[ωB97X-D3(BJ)] gaseous TaH3(CH3O)2: dipole moment = 4.56 D
[RPBE//r²SCAN+rVV10] initially bare monoclinic WO3(001), after adsorbing 2.8 HF per nm², reaction HF(g) → HF(surface, split or whole), 1.08 nm² cell (remark: not checked against measurements): mean reaction energy (from zero up to this coverage) = -0.16 eV, mean reaction energy (from 1.8 per nm² up to this coverage) = -0.08 eV
[PBEsol ΔSCF on r²SCAN+rVV10 geometries] dried amorphous SiO2, with strained, exposed Si and 1.4 free OH per nm², N atom (bonded to H, C and Si; accepting an H bond from O, donating an H bond to O) of intact adsorbed SiH2(NHtBu)2, coverage 0.69 per nm² (remark: its lab check passed, but had no case like this; one small patch, and a learned potential made the glass; the surface is metastable, as it has a lower form): core-level N 1s binding energy (from the vacuum level of the adsorbate-free surface, calibrated to one measured line) = 404.80 eV
[RPBE//rev-vdW-DF2] reaction HfCpN* → Hf(Cp)* + N* on Hf/N-terminated HfN(100) (remark: this method puts whole depositions too far uphill): reaction energy (each species adsorbed separately) = 2.14 eV
[r2SCAN meta-GGA] a-In–Ga–Zn–O with cation ratio In:Ga:Zn = 3:1:2, O atom (bonded to 1 In, 1 Ga and 1 Zn; to 1 In, 1 Ga and 2 Zn without the defect; 2.91 Å from the defect) at an O vacancy holding two H (charge +2; as one H on metal and a hydroxyl; the missing O was bonded to 1 In and 2 Zn; nearest metals Zn at 1.9 Å, Zn at 2.0 Å, In at 2.1 Å, In at 3.3 Å and Ga at 3.4 Å) (remark: such values missed their lab check; a learned potential made the glass): quadrupole coupling C_Q of ¹⁷O = 4.46 MHz, field-gradient asymmetry η = 0.63
[HSE06-D3(BJ)//r²SCAN+rVV10] H-terminated Ge(001)-(2×1) except at the reaction site, reaction GaCl3(g) → GaCl2* + Cl* (dissociative adsorption; GaCl2 goes to the Sn atom and Cl to the Ge atom) at the two atoms of one dimer (bare Ge and bare Sn), periodic surface cell, 2.56 nm² (remark: not checked against measurements): adsorption energy before reaction (negative if bound) = -2.13 eV, reaction energy (from the separated reactants to the product, at the best site found) = -2.16 eV
[r2SCAN meta-GGA] zinc at the coincidence-lattice interface of copper (111) with the (0001) face of β-phase Si3N4, 0.50 nm² of interface per solute atom, surface cell ratio 9:1, relative rotation 0°, residual Si3N4 strain -0.3% / -0.3% (remark: this method missed its lab check; an idealized interface, with no sites tried inside the Si3N4; the fracture surfaces are metastable; the conductor would break within itself first; holds only for this coverage, as the guest rebuilds the face; includes a transfer of charge that parted faces wouldn't have): Rice-Wang change in the work of separation per solute atom (negative if embrittling) (solute on the Si3N4 fracture surface) = -0.74 eV, change in the work of separation per area (solute on the Si3N4 fracture surface) = -0.24 J/m²
[PBE0-D3(BJ)/SMD//B3LYP-D4] aqueous Si–N bond cleavage in Si(NHSiH3)(NH2)2-NHSiH3 (Si3N4 cluster model) by H2O with the assistance of NH3, with 3 extra explicit water molecules and 1 M etchant, via an associative route (remark: this method missed its lab check; the change with temperature is unreliable; ωB97M-V's Si-N barriers are far below those from measured etch rates): log10 of the Eyring rate per bond in s⁻¹ (80 °C, 1 mol/L of etchant) = 2.3
[r²SCAN-D4//ωB97X-D3(BJ)] gas-phase ligand exchange TaH3Cp2 + SiH3N(CH3)2 → TaH2(N(CH3)2)Cp2 + SiH4 (remark: not checked against measurements): activation enthalpy at 298 K (from separated reactants, singlet path) = 130.9 kJ/mol
[HSE06 on r²SCAN+rVV10 geometries] Be-Zr codoped zincblende AlN with 16.7% and 16.7% of the cations replaced, respectively, fully relaxed, single Al32Be8Zr8N48 SQS (remark: this method missed its lab check): computed band gap (counting any defect levels) = 3.4 eV
[optB88-vdW//rev-vdW-DF2] dissociation of adsorbed AlH(CH3)2 into adsorbed Al(CH3)2 and H on Al/Sc-terminated Al3Sc(111) at a preadsorbed Sc coverage of 10.3 nm⁻², cell cross-section 1.16 nm^2 (remark: the same calculation in rev-vdW-DF2 missed its lab check on clean surfaces' barriers; the clean surface was searched harder than the layer; the clean surface's value is doubtful): energy of the transition state less that on the clean surface, both relative to the gas = -0.95 eV
[PBE0-D3(BJ)//ωB97X-D3(BJ)] vapor-phase conversion of Ta(CH3)3Cl2 and Zn(C2H5)2 into Ta(C2H5)(CH3)2Cl2 and Zn(C2H5)(CH3) by exchange of ligands (remark: not checked against measurements; DFT didn't confirm the whole path): transition-state enthalpy at 298 K (relative to the separated reactants, singlet path, step 2 of 2) = 16.0 kJ/mol
[PBEsol on r²SCAN geometries] Hf atom dissolved interstitially in amorphous W2N, relaxation started from the biggest holes in the network, averaged over sites (remark: the same calculation in r2SCAN missed its lab check; a learned potential made the glass; an estimate, as the glass settled further at some sites; single hops understate the barrier to diffusion): solution energy at the easiest hop's saddle (against bulk Hf) = 0.79 eV
[HSE06 hybrid DFT] monoclinic HfO2 [P21/c], F on O's site next to Lu on Hf's site, on the O site with 3 Hf neighbours at a mean 2.08 Å, net spin 1 μB at charge +1 and 0 μB at charge 0 (remark: the host itself traps this carrier about as well): transition level above valence band (+1/0) = 0.24 eV, transition level below conduction band (+1/0) = 5.48 eV
[ωB97M-V//ωB97X-D3(BJ)] the product complex of the gas-phase abstraction Al(CH3CH(CH3)O)(CH3)2 + O → Al(CH3C(CH3)O)(CH3)2 + OH, triplet (remark: not checked against measurements): enthalpy at 298 K relative to the separated reactants = -258.3 kJ/mol
[r²SCAN+rVV10] bare Cu(110) surface, surface Cu atom (bonded to 7 Cu, and to O of the adsorbate; level with the adsorbate-free surface's top heavy atom; one of 3 alike) beside the adsorbed product of the step MoO2Cl2 → MoO2Cl* + Cl*, θ = 0.93 nm⁻² (remark: not fully relaxed in its magnetic state; the product may have lower forms): shortest bond length Cu-Cu = 2.43 Å, longest bond length Cu-Cu = 2.60 Å, bond length Cu-O (to the adsorbate) = 2.02 Å
[r²SCAN+rVV10] amorphous phase of SrTiO3, reaction Ti-O + HF → Ti-F + H-O of one molecule with one Ti-O bond, product, at a typical 1.78 Å Ti–O bond, attacked Ti bonded to 4 O, leaving O to 1 Ti and 3 Sr at 99°, 108° and 133° to the bond (remark: a learned potential made the glass; other bonds change too; the molecule splits at another bond first; the attacked bond doesn't fully break): Bader charge of the attacked Ti = 2.19 e, Bader charge of the leaving O = -1.35 e, Bader charge of the molecule's F = -0.85 e, Bader charge of the transferred H = 0.62 e
[PBEsol ΔSCF on r²SCAN+rVV10 geometries] bare (001) surface of C54-TiSi2, surface Ti atom (bonded to 7 Si, and to O and C of the adsorbate; level with the adsorbate-free surface's top heavy atom; one of 2 alike) beside intact adsorbed dicobalt hexacarbonyl tert-butylacetylene, θ = 0.64 nm⁻² (remark: its lab check passed, but had no case like this; the thin slab distorts; the surface is metastable, as it has a lower form; partly dissociated, with a bond stretched by over 18%): core-level Ti 2p3/2 binding-energy shift (relative to the substrate's own line) = 0.61 eV
[transition-state theory on HSE06-D3(BJ)//r²SCAN+rVV10] H-terminated Si(001)-(2×1) except at the reaction site, reaction Si2Cl6(g) → Si2Cl5* + Cl* (dissociative adsorption) at neighbouring atoms of two dimers in one row (bare Si and bare Si), periodic surface cell, 2.36 nm² (remark: r2SCAN+rVV10 missed its lab check on barriers): log10 of the rate constant of crossing the barrier in s⁻¹ (from the adsorbed state, 800 °C) = 11.1, log10 of the rate constant of crossing the barrier in s⁻¹ (from the adsorbed state, 1000 °C) = 11.3
[transition-state theory on PBEsol with r²SCAN+rVV10's prefactor] lone Mg ad-atom directly on GaAs(110), with no layer in between (remark: the same calculation in r2SCAN+rVV10 missed its lab check on barriers; the prefactor is assumed, and may be tenfold off): rate per path of hopping in the easiest direction (25 °C) = 26 s⁻¹, rate per path of hopping in the easiest direction (100 °C) = 4900 s⁻¹, rate per path of hopping in the easiest direction (250 °C) = 1.9e+06 s⁻¹, rate per path of hopping in the easiest direction (400 °C) = 5.1e+07 s⁻¹
[HSE06 hybrid DFT] rutile GeO2, Ge-site Ga (GaGe), charge 0, spin 1/2, about Cs symmetry, nucleus: Ga with 6 O at 1.88 to 2.06 Å, part of the defect, 2.06 Å from the atom with the most spin (remark: the isotropic part lacks core polarization): principal ⁶⁹Ga hyperfine value (smallest in size) = -32.2 MHz, principal ⁶⁹Ga hyperfine value (middle in size) = -33.1 MHz, principal ⁶⁹Ga hyperfine value (largest in size) = -34.2 MHz
[r2SCAN meta-GGA] carbon dangling bond (three silicon neighbors) with added hydrogen near the interface between Al2O3 and the (0001) face of 4H-SiC, 1.0 Å from the Al2O3/4H-SiC(000-1) C-face interface (interface 2), on the 4H-SiC side (remark: one site in one model; a lower structure may be missing; a lower state of another sort isn't counted; the same calculation in HSE06 missed its lab check): passivation reaction energy (negative if exothermic) exchanging atoms with H2 molecules (Fermi level at mid-gap of 4H-SiC) = -1.60 eV
[r²SCAN+rVV10] amorphous InGaZnO4 with 6.9 OH per nm², band of the O-H stretch of hydrogen-bonded OH bonded to two Zn (the higher in wavenumber of 2 such; one mode per cell) at the reacting site after the step O-MoO2Cl* + H2O → O-MoO2(OH)* + HCl (earlier: MoO2Cl2 binds at O-H and loses Cl as HCl), 1.2 nm² cell (remark: one small patch, and a learned potential made the glass; the product may have lower forms): mean length of the stretching bonds = 0.965 Å, Cartesian force constant between the bond's two atoms (along the bond) = 48.0 eV/Å², hydrogen-bond length from H to O = 2.17 Å
[ωB97M-V/SMD//B3LYP-D4] NH2O⁻ attack on the Si-B bond of the SiH2(OH)-BH3⁻ cluster, a model of B-doped Si, in water, microsolvated by 3 additional H2O, c(etchant) = 1 mol/L, direct path without an adduct (remark: this method missed its lab check; continuum solvation is poor at so high a charge): Gibbs energy barrier at 25 °C (largest rise from the reactants or any minimum reached first) = 127.7 kJ/mol, log10 of the Eyring rate per bond in s⁻¹ (25 °C, 1 mol/L of etchant) = -9.6, log10 of the second-order Eyring rate constant per bond in L mol⁻¹ s⁻¹ (25 °C, dilute limit) = -9.6